With HSE, we obtain for a neutral hydrogen interstitial defect (H(i)) in SiSn in Fmmm (32-atom supercell, Sn-rich conditions) (remark: doubtful: it includes the strain energy of another functional's geometry) a formation enthalpy of 0.87 eV.
Calculations on Al2C4TaTi5 in P-3m1 with GGA-PBEsol yield a density of states within about 0.4 eV of the Fermi energy of 0.344 states/eV per atom.
With HSE, we obtain for a neutral N interstitial in Cu8In3Sn in Cm (36-atom cell) a density of states within about 0.4 eV of the Fermi energy of 0.204 states/eV per atom.
Calculations on CuK2NbS4 in Fddd with SG4 yield a calculated band gap of 1.99 eV.
With GGA-PBEsol, we obtain for Hf substituting for Nb (next to 2 As and 4 P) in TaNbAsP in P1 (1 in 12) an a of 3.374 angstrom, a lattice constant b of 3.377 angstrom, a cell parameter along the c axis of 17.39 angstrom, an average distance from the dopant site to its 6 nearest neighbors of 2.602 angstrom and a per-atom volume change ΔV/V0 of 0.469 %.
With r²SCAN, we obtain for GePtYb in Pnma a formation enthalpy of -1.10 eV per atom.
With HSE, we obtain for bromine at the tellurium position (BrTe) in Li2O6PdTe in R3 (1 out of 4) a calculated HOMO-LUMO energy gap ΔEHL of 1.659 eV, a total spin magnetic moment of the cell of 1 μB and a highest spin magnetic moment among all atomic sites of 0.242 μB.
With PET-OMat-S (machine-learned potential), we obtain for a neutral molybdenum vacancy (VMo) in Al2MoW5 in P-4m2 (vs. pure elements, 32 atoms/cell) a formation enthalpy of 3.12 eV.
Calculations on a neutral tantalum vacancy (VTa) in Se5TaTeZr2 in P1 (36 atoms per supercell) with r2SCAN+D3(BJ) yield a density of states within about 0.4 eV of the Fermi energy of 0.197 states/eV per atom.
With r²SCAN, we obtain for O8TiZr3 in Pm a volume of 13.7 Å^3/atom.
With HSE, we obtain for Ge substituting for Ga (site 2 of 2) in In5Ga2P7 in R3m (1 in 6) (remark: doubtful) a total spin magnetic moment of the cell of 0.500 μB and a highest spin magnetic moment among all atomic sites of 0.059 μB.
With DFT-LDA, we obtain for a neutral Rh vacancy (site 1 of 2) in MgRh2BiO6 in R3 (40-atom cell, from the pure elements) (remark: doubtful: it includes the strain energy of another functional's geometry) a formation enthalpy of 2.85 eV.
Calculations on Al3PtSn2Sr3 in P-62m with r2SCAN-L yield a density of states within about 0.4 eV of the Fermi energy of 0.445 states/eV per atom.
With r²SCAN, we obtain for manganese at the platinum position (MnPt) in pyrite platinum pernitride (doped with 6.25% manganese) a total spin magnetic moment of the cell of 3 μB and a highest spin magnetic moment among all atomic sites of 3.049 μB.
Calculations on tin at the indium position (SnIn) in Cl6CsInPb in P312 (doped with 25% tin) with rev-vdW-DF2 yield a total spin magnetic moment of the cell of 1.003 μB and a highest spin magnetic moment among all atomic sites of 0.316 μB.
With GGA-PBEsol, we obtain for neutral antisite palladium on the tin sublattice (PdSn) in InPd8Sn2 in Immm (vs. pure elements, 33 atoms/cell) a formation enthalpy of 2.46 eV.
As measured, undoped Cu2ZnGeS4 (stannite, I-42m) has a band gap of 2.25 eV (300 K, direct). With HSE, we obtain for chromium at the copper position (CrCu) in stannite-type copper zinc germanium sulfide (1 out of 10) (remark: doubtful) a calculated largest gap near EF of 0.924 eV.
With HSE, we obtain for neutral antisite platinum on the molybdenum sublattice (PtMo) (site 3 of 5) in Ir4Mo5Pt2W in Pmm2 (vs. pure elements, 48 atoms/cell) (remark: doubtful: it includes the strain energy of another functional's geometry) a formation enthalpy of -0.01 eV.
Calculations on a neutral gallium vacancy (VGa) in GaOPS3 in P1 (vs. pure elements, 36 atoms/cell) with r2SCAN+rVV10 (remark: doubtful: it includes the strain energy of another functional's geometry) yield a formation enthalpy of 4.79 eV.
With r2SCAN+SOC, we obtain for the (10-10) surface of Rb2NaIrBr6 in P-3m1 (12.7 Å film) an E_vac − E_CBM of 2.99 eV.
Calculations on the As2BaO8V(100) surface in C2/m (4.1 Å thick layer) with GGA-PBEsol yield a workfunction of 6.42 eV.
Calculations on Ga substituting for Al in Y3CuAl3Si2 in P31m (1 in 9) with r2SCAN+SOC (remark: doubtful: it includes the strain energy of another functional's geometry) yield a substitution energy E_sub of 0.04 eV.
Calculations on Sr4Zn in I4/mmm with PET-OMat-S (machine-learned potential) yield a volume of 44.4 Å^3/atom.
Calculations on neutral antisite copper on the zinc sublattice (CuZn) in CuLa4Zn in P4/mmm (24 atoms per supercell) with r²SCAN yield a density of states within about 0.4 eV of the Fermi energy of 1.226 states/eV per atom.
Calculations on holmium chromate in I4_1/amd with GGA-PBEsol (remark: doubtful) yield a formation enthalpy of -2.62 eV per atom.
With GGA-PBEsol, we obtain for the (11-20) surface of RbHS in R3m (10.3 Å film) (remark: doubtful: this method may have relaxed the cell to another structure than the given one) a calculated band gap of 3.09 eV.
Calculations on the IrMnSnTi(110) surface in F-43m (4.4 Å thick layer) with HSE (remark: doubtful) yield a workfunction of 4.37 eV.
Calculations on FeMg6O8 in Fm-3m with r²SCAN yield a density of states within about 0.4 eV of the Fermi energy of 0.106 states/eV per atom, a spin polarisation near the Fermi level of 39.11 % and a highest spin magnetic moment among all atomic sites of 3.305 μB.
Calculations on C3NTi3V in R3m with PET-OMAD-S (machine-learned potential) yield an elastic stiffness constant C44 of 198.2 GPa, a Poisson's ratio (Hill) of 0.227, a longitudinal wave velocity of the polycrystalline aggregate of 9.556 km s⁻¹, a shear sound speed (polycrystalline) of 5.683 km s⁻¹ and a Debye temperature ΘD from the average sound velocity of 887.3 K.
Calculations on BaNb2O12Pb3Ti2 in I4mm with MACE-MPA-0 (machine-learned potential) yield a bulk elastic modulus of 94 GPa.
Calculations on the AsCoNi(110) surface in F-43m (3.8 Å thick layer) with HSE03 yield a workfunction of 4.62 eV.
With PET-OMat-S (machine-learned potential), we obtain for a neutral rhodium vacancy (VRh) (next to 10 Ni and 2 Rh) in Ni5Rh3 in I-4m2 (32-atom supercell, Rh-rich conditions) a formation enthalpy of 1.45 eV.